Q: What does HSE06+D3(BJ) give for BaP₂O₄H₄ (No. 68) (-0.5% uniaxial strain along [001])?
A: The computed band gap E_g is 6.56 eV.

Task: estimate the HSE12s result for HfZrVSe₆ (No. 146) (on the lattice of HfZrVS6).
Answer: computed band gap E_g 0.00 eV